Relaxed structures from a DFT study of the gas-phase abstraction Mo((CH3)3CN)2Cl2 + SiCl3 → Mo((CH3)3CN)2Cl + SiCl4

They can include metastable forms and fragments. Learned potentials proposed many of the starting structures.

The reactants' complex (8 C, 5 Cl, 18 H, 1 Mo, 2 N and 1 Si atoms, doublet), relaxed in ωB97X-D3(BJ):
35
pbc="F F F"
Mo -0.779 -1.3 -0.589
C -2.418 2.512 -0.545
H -2.257 3.58 -0.333
H -3.187 2.13 0.141
H -2.791 2.413 -1.574
C -1.1 1.75 -0.364
C -0.614 1.862 1.086
H -1.369 1.459 1.778
H 0.32 1.3 1.224
H -0.429 2.917 1.34
C -0.035 2.253 -1.348
H -0.376 2.115 -2.385
H 0.161 3.323 -1.179
H 0.904 1.695 -1.215
N -1.326 0.339 -0.657
C 2.545 -2.809 0.712
H 3.521 -2.905 1.212
H 2.691 -2.934 -0.372
H 1.884 -3.612 1.069
C 1.929 -1.435 1.013
C 1.653 -1.275 2.514
H 0.969 -2.063 2.865
H 1.194 -0.298 2.727
H 2.595 -1.35 3.078
C 2.828 -0.31 0.485
H 3.818 -0.364 0.963
H 2.394 0.677 0.701
H 2.959 -0.404 -0.604
N 0.661 -1.375 0.319
Cl -0.019 -1.873 -2.683
Cl -2.288 -2.545 0.608
Cl -4.633 -0.24 -1.084
Si -3.059 -0.931 -2.177
Cl -3.646 -2.693 -3.032
Cl -2.701 0.39 -3.691
